First-principles data

TeO3 (space group C2/m), 2D form, 1L by rVV10 -> electron band mass 0.52 m0
ordered BaAu2Si0.5Ge0.5S2Se2 (space group P2) by r2SCAN meta-GGA -> electron band mass 0.34 m0
Sc2SiGeO7 (space group Imma) by DFT (PBEsol) (remark: doubtful) -> electron band mass 2.82 m0
ordered Cd0.75Mg0.25S0.75Se0.25 (space group Pmm2) by r2SCAN meta-GGA -> electron band mass 0.18 m0
BiSbSi3S9 (space group P63) by r2SCAN meta-GGA -> electron band mass 0.86 m0
LiBa2Sr2B3N6 (space group Fmmm) by AK13 -> electron band mass 1.14 m0
NbSe2Cl2 (space group P-1), sheet, 1 layer by GLLB-SC -> electron band mass 1.35 m0
BiScPb2O6 (space group R-3) by HSE06 hybrid DFT -> electron band mass 0.54 m0
PdCaSeO6 (space group P312) by HISS -> electron band mass 2.85 m0
Ga2AlIn3As3Sb3 (space group P31m) by HSE06 hybrid DFT -> electron band mass 0.05 m0
ordered ZnTe0.2S0.4Se0.4 (space group P1) by DFT (PBEsol) -> electron band mass 0.11 m0
SiSTe (space group P21/c) by vdW-DF-cx -> electron band mass 0.57 m0
SbSeCl (space group R-3m), 2D form, 5 monolayers by TASK -> electron band mass 0.23 m0
Sr2BiSbV2O10 (space group P1) by r2SCAN meta-GGA (remark: doubtful) -> electron band mass 2.48 m0
BaSb2B2O7 (space group R32) by HSE06 hybrid DFT -> electron band mass 0.63 m0
Te2As2Se (space group R-3m) by r2SCAN+D3(BJ) -> electron band mass 0.10 m0
BiHgCsF6 (space group P312) by r2SCAN meta-GGA (remark: doubtful) -> electron band mass 8.38 m0
TiSi2C3 (space group Imm2) by mTASK -> electron band mass 0.35 m0
ordered Ga0.4Al0.6P0.6Sb0.4 (space group Imm2) by DFT (PBEsol) (remark: doubtful) -> electron band mass 0.37 m0
BiSbSeTe2 (space group R-3m), sheet, 1 layer by MS0 -> electron band mass 0.10 m0
CuBiSF2 (space group Cmcm) by DFT (PBEsol) -> electron band mass 0.41 m0
Bi2Sr2Ba2S (space group I4/mmm) by DFT-LDA -> electron band mass 0.18 m0
ordered ZnSn0.5Si0.5N2 (space group Pmn21) by DFT (PBEsol) -> electron band mass 0.20 m0
Ga2BaTe4 (space group Cccm) by GLLB-SC -> electron band mass 0.27 m0
MgSrC4 (space group C2/m) by r2SCAN meta-GGA -> electron band mass 0.47 m0
SnMgSi2O6 (space group R3), 2D form, 2 monolayers by rev-vdW-DF2 -> electron band mass 1.05 m0
ordered Na0.25Li0.75AuBr2 (space group R-3m) by r2SCAN meta-GGA -> electron band mass 0.43 m0
Sb4TeSe3Br4 (space group P3m1) by optB86b-vdW -> electron band mass 0.31 m0
GeS2 (space group P21/c) by r2SCAN+D3(BJ) -> electron band mass 0.75 m0
Ca2TeCl2 (space group P-3m1) by DFT (PBEsol) -> electron band mass 0.52 m0
MgTa2Se2S2 (space group Pnnm) by DFT-LDA (remark: doubtful: the gap is so narrow that the bands may be inverted) -> electron band mass 0.66 m0
Sr2Mn2SnO8 (space group C2/m) by r2SCAN+rVV10 (remark: doubtful) -> electron band mass 1.82 m0